Compound, Case, Method, Remark, Result
F-43m ZnS (110) on top of P-4m2 Ga2AsP (100) [zincblende (110)], -, hybrid DFT (HSE06), not checked against measurements, valence band discontinuity ΔE_v (positive if higher in ZnS) -1.37 eV; conduction band discontinuity ΔE_c (positive if higher in ZnS) 0.27 eV
Zr5Si3–InGaP2 (001) interface, -, DFT (r2SCAN), -, energy per unit interface area -0.47 J/m2
TiAl (101) on zinc blende-structured SiC (110), -, r²SCAN+rVV10, -, equilibrium interface separation d_eq 1.86 Å
F-43m TaRuSb (110) on Pnma La2TiO5 (001), -, r²SCAN+rVV10, -, work of separation 2.06 J/m2; minimum distance across the interface d_min 1.83 Å; interface dipole 1.89 eV
selenium replacing silicon at the interface of C54 TiSi2(111) on Si(001), incorporated dose: 1.12x10^14 at/cm2, hybrid DFT (HSE06), an idealized interface; the same calculation in r2SCAN failed its lab check, energy change on moving the impurity from bulk silicon to the interface -2.08 eV; dopant energy at the interface minus that in bulk C54-TiSi2 -0.71 eV; partition energy between C54-TiSi2 and Si (E in C54-TiSi2 minus E in Si) -1.37 eV; Schottky barrier height change for electrons relative to the clean interface 0.01 eV
"interface of La0.5Y0.5Al0.75Sc0.25O3 with YScO3, pseudomorphic on SrTiO3(001)", -, a dielectric-dependent hybrid with spin–orbit coupling, -, valence band discontinuity ΔE_v (positive if higher in La0.5Y0.5Al0.75Sc0.25O3) -0.093 eV; theoretical bandgap of La0.5Y0.5Al0.75Sc0.25O3 6.891 eV; theoretical bandgap of YScO3 6.835 eV
Pca2_1 ZrO2 (100) on top of R-3c RhF3 (01-12), -, r²SCAN+rVV10 with HSE06 band edges, -, valence band discontinuity ΔE_v (positive if higher in ZrO2) 0.12 eV; conduction band discontinuity ΔE_c (positive if higher in ZrO2) 2.41 eV
Pt3Sn (111) on Si2N2O (010), -, r²SCAN+rVV10, this method failed its lab check, work of separation 2.03 J/m2; interfacial work of adhesion (bounded above by 2γ of the metal) 2.03 J/m2; Young–Dupré contact angle 79 degrees
substitutional As on the Si site at the WSi2(110)/Si(111) interface, incorporated dose: 1.95x10^14 at/cm2, DFT (r2SCAN), an idealized interface; this method failed its lab check, Schottky barrier height change for electrons relative to the clean interface -0.26 eV
Pmn2_1 Cu2MgSiSe4 (010) on P-3m1 CaZn2As2 (10-11), -, r²SCAN+rVV10, -, work of separation 0.42 J/m2; minimum distance across the interface d_min 2.31 Å; interface dipole 0.34 eV
P4/mmm CoPt (100) on Im-3m K (110), -, r²SCAN+rVV10, -, work of separation 1.38 J/m2; minimum distance across the interface d_min 3.25 Å; contact potential V_c 2.28 eV
Pm-3m YAg (111) on R-3m SmSI (0001), -, r²SCAN+rVV10, -, minimum distance across the interface d_min 3.12 Å; interface dipole -0.98 eV
C49-TiSi2(010)/Si(001) interface with interstitial H, incorporated dose: 1.69x10^14 at/cm2, hybrid DFT (HSE06), another sort of site lies lower; the contact is strongly strained; an idealized interface; the same calculation in r2SCAN failed its lab check, "energy change on moving the impurity from bulk silicon to the interface -1.64 eV; difference in dopant formation energy, interface minus bulk C49-TiSi2 -0.94 eV; ΔE_partition (Si → C49-TiSi2) -0.71 eV"
monolayer SnS on RuAl(110), -, r²SCAN+rVV10 with HSE06 band edges, "this method failed a lab check: a barrier's change between two contacts, against spectra", n-type SBH 0.997 eV; p-type SBH 1.141 eV
R-3m Sb (0001)/P6_3/mmc LaSeF (0001) stack, -, r²SCAN+rVV10 with HSE06 band edges, this method failed a lab check: a barrier's change between two metals on one substrate, n-type SBH -0.06 eV; p-type SBH 2.51 eV
Pm-3n V3Sb(111) on Fm-3m Rh(111), -, r²SCAN+rVV10, -, work of separation 5.22 J/m2; minimum distance across the interface d_min 2.36 Å; contact potential V_c -1.33 eV
Fd-3m TiW (100) [bcc (100)] on R-3m CuAlO2 (01-12), -, r²SCAN+rVV10, this method failed a lab check: work of separation, work of separation 2.04 J/m2
"Al2O3 covered by crystalline W3ZrC4, interfacial oxygen 4.5 nm⁻²", -, r²SCAN with HSE06 band edges, a learned potential made the glass; doubtful, p-type SBH 4.122 eV
"interface of In0.875Ga0.125As0.375Sb0.625 with InSb, pseudomorphic on In0.625Ga0.375Sb(001)", -, HSE06 with spin–orbit coupling, a layer has next to no gap, conduction band discontinuity ΔE_c (positive if higher in InSb) 0.416 eV; valence band discontinuity ΔE_v (positive if higher in In0.875Ga0.125As0.375Sb0.625) -0.212 eV; theoretical bandgap of In0.875Ga0.125As0.375Sb0.625 -0.090 eV; theoretical bandgap of InSb 0.113 eV
I-42d CuInS2(101) on I-42d CuAlSe2(101), -, hybrid DFT (HSE06), not checked against measurements, valence band discontinuity ΔE_v (positive if higher in CuInS2) -0.02 eV; conduction band discontinuity ΔE_c (positive if higher in CuInS2) -1.13 eV
"LaSi–Si (001) interface, with Ti segregation", -, DFT (r2SCAN), -, energy per unit interface area 0.41 J/m2
P-6m2 WC (11-20) on P-31m CaSb2O6 (10-11), -, r²SCAN+rVV10, -, minimum distance across the interface d_min 1.93 Å; interface dipole 0.29 eV
Fdd2 Au2O3 (110) on P4/nmm LaCuOS (001), -, r²SCAN+rVV10, -, work of separation 2.91 J/m2; minimum distance across the interface d_min 1.81 Å; interface dipole 2.44 eV
VPt2–AlGaN2 (0001) interface, -, r²SCAN with HSE06 band edges, this method failed its lab check, n-type SBH 1.86 eV; p-type SBH 2.32 eV
Fm-3m CeO2 (110) on top of Amm2 BaTiO3 (010), -, r²SCAN+rVV10 with HSE06 band edges, -, valence band discontinuity ΔE_v (positive if higher in CeO2) 0.12 eV; conduction band discontinuity ΔE_c (positive if higher in CeO2) 0.08 eV
I-42d CuInS2 (110) on P4_12_12 MgAs4 (100), -, r²SCAN+rVV10, -, work of separation 0.72 J/m2; minimum distance across the interface d_min 2.36 Å; interface dipole 0.51 eV
Zr5Ge3–4H-SiC (000-1) interface, -, DFT (r2SCAN), -, energy per unit interface area 1.80 J/m2
I4/mmm In (001)/P2_1/c HfO2 (11-1) stack, -, r²SCAN+rVV10 with HSE06 band edges, this method failed a lab check: a barrier's change between two metals on one substrate, n-type SBH 1.82 eV; p-type SBH 3.84 eV
I4/mmm Pa(110) on P63/mmc LiO(0001), -, r²SCAN+rVV10, -, minimum distance across the interface d_min 2.15 Å; interface dipole 0.47 eV
F-43m InAs (110) on Pbcn CaB2O4 (001), -, r²SCAN+rVV10, -, work of separation 0.38 J/m2; minimum distance across the interface d_min 2.24 Å; interface dipole 0.84 eV
Pnnm PtGe2 (101) on P-4m2 CdZnTe2 (001) [zincblende (100)], -, r²SCAN+rVV10, -, minimum distance across the interface d_min 2.49 Å; interface dipole 0.13 eV
"interface of ZnTe with HgxMg1−xSe (x = 0.375), pseudomorphic on ZnTe(001)", -, HSE06 with spin–orbit coupling, -, conduction band discontinuity ΔE_c (positive if higher in Hg0.375Mg0.625Se) -1.266 eV; valence band discontinuity ΔE_v (positive if higher in ZnTe) 0.952 eV; theoretical bandgap of ZnTe 1.989 eV; theoretical bandgap of Hg0.375Mg0.625Se 1.675 eV